Computed values

r2SCAN+rVV10 run on clean (110) surface of molybdenum, inhibitor layer of bis(dimethylamino)dimethylsilane (bound by SiMe2(NMe2)2 → SiC6H17N2* + ½ H2), surface cell area 1.54 nm², 0.7 molecules nm⁻² finished: electron work function = 3.46 eV
PBEsol on rescaled r2SCAN geometries run on Ru (space group #194), freestanding [2-1-10]-oriented nanowire, 1.21 nm in diameter,, 23 atoms per unit cell (remark: this method missed its lab check on elements' work functions) finished: work function Φ = 4.78 eV
PBEsol on rescaled r2SCAN geometries run on tungsten silicide WSi2 (space group #139), freestanding [001]-oriented nanowire, 0.77 nm in diameter,, modeled as a periodic W9Si18 cell of 27 atoms (remark: this method missed its lab check on elements' work functions; run without spin, though it may be magnetic) finished: work function Φ = 4.64 eV
RPBE on rescaled r2SCAN geometries run on Ir (space group Fm-3m), free-standing 0.68 nm thick (110) film, 5 atomic layers, with 9.5 O atoms/nm² adsorbed in an ordered layer on the top face (remark: this method missed its lab check on elements' work functions) finished: work function Φ averaged over both faces = 5.88 eV
rev-vdW-DF2 run on adsorbed SiH on the (111) surface of rhodium, periodic surface cell of 1.01 square nanometres finished: work function for an areal density of 15.9 adsorbates per nm² = 4.27 eV, mean Bader partial charge summed over each adsorbate, at 15.9 adsorbates per square nanometer = 0.48 e
RPBE//r2SCAN+rVV10 run on initially bare (100) surface of TiN after replacing 2.8 N per nm² with 2 O each, in-plane supercell area: 0.71 nm2 (remark: a rebuilt layer, which a real surface needn't reach) finished: WF = 4.88 eV, change in surface work function compared with the surface before modification = 2.24 eV
rev-vdW-DF2 run on tungsten (110) substrate carrying an adsorbed layer of atomic zinc, periodic surface cell of 1.14 square nanometres (remark: lies above a mixture of thinner and denser layers in rev-vdW-DF2) finished: work function for an areal density of 2.6 adsorbates per nm² = 4.61 eV, mean Bader partial charge summed over each adsorbate, at 2.6 adsorbates per square nanometer = -0.06 e, work function for an areal density of 5.3 adsorbates per nm² = 4.50 eV, mean Bader partial charge summed over each adsorbate, at 5.3 adsorbates per square nanometer = -0.07 e, work function for an areal density of 7.9 adsorbates per nm² = 4.43 eV, mean Bader partial charge summed over each adsorbate, at 7.9 adsorbates per square nanometer = -0.07 e
r2SCAN+rVV10 run on pseudomorphic Ta/MgO(100) with a clean substrate surface, 3 atomic layers finished: WF = 4.56 eV, shortest distance between the first layer and substrate O atoms = 2.28 Å, net atomic charge from Bader analysis, per first-layer atom = -0.12 e, top-layer spin magnetic moment per atom (Hirshfeld, absolute value) = 0.00 μ_B, top-layer d-band centroid relative to the Fermi energy = 0.89 eV
rev-vdW-DF2 run on atomic H overlayer on the Al-Ni co-terminated (110) face of NiAl, periodic surface cell of 0.94 square nanometres (remark: the surface itself rearranges) finished: work function for an areal density of 21.3 adsorbates per nm² = 4.57 eV, mean Bader partial charge summed over each adsorbate, at 21.3 adsorbates per square nanometer = -0.51 e, work function for an areal density of 23.4 adsorbates per nm² = 4.74 eV, mean Bader partial charge summed over each adsorbate, at 23.4 adsorbates per square nanometer = -0.52 e
rev-vdW-DF2 run on adsorbed SiH3 on the (111) surface of copper, periodic surface cell of 0.9 square nanometres (remark: at best metastable in rev-vdW-DF2) finished: work function for an areal density of 8.9 adsorbates per nm² = 4.81 eV, mean Bader partial charge summed over each adsorbate, at 8.9 adsorbates per square nanometer = 0.00 e
r2SCAN+rVV10 run on pseudomorphic V on Mo(110), 2 monolayers finished: WF = 3.76 eV, shortest distance between the first layer and substrate Mo atoms = 2.64 Å, net atomic charge from Bader analysis, per first-layer atom = 0.32 e, top-layer spin magnetic moment per atom (Hirshfeld, absolute value) = 1.86 μ_B, top-layer d-band centroid relative to the Fermi energy = 0.67 eV
rev-vdW-DF2 run on an adlayer of atomic Ni on Ni/Si-terminated NiSi(111), 1.16 nm² cell finished: work function for an areal density of 7.8 adsorbates per nm² = 4.85 eV, mean Bader partial charge summed over each adsorbate, at 7.8 adsorbates per square nanometer = -0.32 e
r2SCAN+rVV10 run on Cl-adsorbed Pd(110) (θ = 7.0 Cl/nm², initially adsorbate-free surface), in-plane supercell area: 0.86 nm2 (remark: its electronic state is in doubt; r2SCAN+rVV10's magnetism here may be an artefact; this method missed its lab check on level shifts) finished: WF = 6.05 eV, change in surface work function compared with the surface before modification = 1.30 eV
r2SCAN+rVV10 run on pseudomorphic W/Zr(0001), 2 atomic layers (remark: the slab's magnetism may be an artefact) finished: WF = 4.26 eV, shortest distance between the first layer and substrate Zr atoms = 3.02 Å, top-layer spin magnetic moment per atom (Hirshfeld, absolute value) = 0.00 μ_B, top-layer d-band centroid relative to the Fermi energy = 0.19 eV
r2SCAN run on intermetallic IrAl (space group #221), free-standing (110) nanofilm (thickness 1.91 nm), number of atomic layers N = 9 (remark: this method missed its lab check on elements' work functions) finished: work function Φ = 5.11 eV
rev-vdW-DF2 run on adlayer of Cp on Ni-terminated δ-Ni2Si(100) (axes b < a < c), periodic surface cell of 1.05 square nanometres (remark: at best metastable in rev-vdW-DF2; a forced packing, past saturation) finished: work function for an areal density of 4.8 adsorbates per nm² = 4.52 eV, mean Bader partial charge summed over each adsorbate, at 4.8 adsorbates per square nanometer = -0.31 e